compound, symmetry, case, theory, remark, result, experiment
trigonal Se, -, -1.5% strain applied along the [112̄0] axis, r2SCAN+D3(BJ), -, length of lattice vector c 5.030 Å; calculated density 4.887 g/cc; mean nearest-neighbour distance 2.384 Å; shortest Se–neighbor distance in the first coordination shell 2.384 Å; distance from selenium to the furthest atom in its first coordination sphere 2.386 Å; average transverse strain 0.426 %, "unstrained Se (metallic, P3121): density 4.79 g/cm³ (298 K); unstrained Se (trigonal (A8), P3121): a = 4.364, c = 4.959 Å"
Ge₄SSe₂Te, "Pm, no. 6", +3% strain applied along the [001] axis, PBEsol, doubtful, hole effective mass (harmonic mean over directions) 0.488 mₑ, -
Sr₂TiSnO₆, "I4/m, no. 87", using the Sr₂HfSnO₆ cell parameters, PBE, doubtful, hole effective mass (harmonic mean over directions) 1.772 mₑ, -
SrAl₂HfO₆, "R32, no. 155", using the BaAl₂HfO₆ cell parameters, r²SCAN, -, computed direct band gap 4.199 eV, -
BNO₄, "P3₁21, no. 152", -, r²SCAN, -, "calculated density 3.250 g/cc; mean nearest-neighbour distance 1.396 Å; a-axis lattice constant 4.088 Å; length of lattice vector c 9.404 Å; ⟨d_NN⟩ (N site, 4-fold coordination) 1.380 Å", -
Nb₃HfO₈, "C222, no. 21", using the Nb₃VO₈ cell parameters, WC, -, average DOS within approximately ±0.4 eV of the Fermi level 0.298 states/eV per atom, -
Tb₂PrCo₂Ge₃, "Cmcm, no. 63", -, PBE, -, a-axis lattice constant 4.196 Å; b-axis length 10.72 Å; length of lattice vector c 14.20 Å, -
PbZr₂CGe₂, "I4̄m2, no. 119", using the SnZr₂CGe₂ cell parameters, PBEsol, doubtful, average DOS within approximately ±0.2 eV of the Fermi level 0.414 states/eV per atom, -
alpha-Ta₂C, -, +2% (0001) biaxial strain, PW91, -, average DOS within approximately ±0.2 eV of the Fermi level 0.257 states/eV per atom; ⟨v_F⟩ 3.970 10⁵ m/s; total energy per atom referenced to zero strain 18.18 meV per atom; ⟨σ_∥⟩ (tension positive) 10.01 GPa, -
ordered Mo₀.₇₅W₀.₂₅S₂, "Imm2, no. 44", +0.75% strain applied along the [001] axis, GFN1-xTB (tight binding), -, effective mass of electrons 0.83 mₑ, -
HfTiI8, P2, -, r2SCAN+rVV10, -, computed direct band gap 1.313 eV, -
Sr2GdSbO6, Fm-3m, -, PBE+U, -, a-axis lattice constant 8.463 Å, -
Mg₁₀TlAl, "C2, no. 5", -, PET-MAD-S 1.6 (machine-learned potential), -, formation energy per atom 0.00 eV per atom, -
IrPtGe₂, "Pmn2₁, no. 31", +1.6% (001) biaxial strain, PBEsol, -, average DOS within approximately ±0.2 eV of the Fermi level 0.164 states/eV per atom; total energy per atom referenced to zero strain 7.266 meV per atom; ⟨σ_∥⟩ (tension positive) 4.628 GPa, -
Ge2BiGaS5, P3m1, -, LDA, -, atomic volume 19.8 Å3/atom, -
InGa₃Al₂N₆, "Cm, no. 8", +1% strain applied along the [100] axis, MACE-MPA-0 (machine-learned potential), -, total energy per atom referenced to zero strain 0.936 meV per atom; applied uniaxial stress (σ > 0 for tension) 2.501 GPa, -
Ba₃SnTi₂O₉, "P4/mmm, no. 123", -0.5% (100) biaxial strain, r2SCAN+D3(BJ)-ATM, -, atomic volume 13.0 Å3/atom, -
SnZrTiS₆, -, two-dimensional structure, PBEsol, -, E_vac − E_VBM 6.46 eV, -
Fe₃Zn, "Pm3̄m, no. 221", -, PET-OMat-S (machine-learned potential), -, softest optical mode frequency at q = 0 (negative if unstable) 188.8 cm⁻¹, -
MoRu2Co3, P3m1, -, MACE-MPA-0 (machine-learned potential), -, atomic volume 12.9 Å3/atom, -
NaLaSn2O6, P4/mmm, -, MACE-MPA-0 (machine-learned potential), -, softest optical mode frequency at q = 0 (negative if unstable) -60.23 cm⁻¹, -
Cs₂Se, "P6₃/mmc, no. 194", -, revPBE, -, computed direct band gap 2.311 eV, -
TaNbAsP, "Imm2, no. 44", -, r²SCAN, -, average DOS within approximately ±0.2 eV of the Fermi level 0.132 states/eV per atom, -
SnSSe, -, "two-dimensional structure, +2% in-plane biaxial strain", PBEsol, -, total energy per atom referenced to zero strain 8.005 meV per atom; mean normal membrane stress (tension positive) 1.564 N/m, -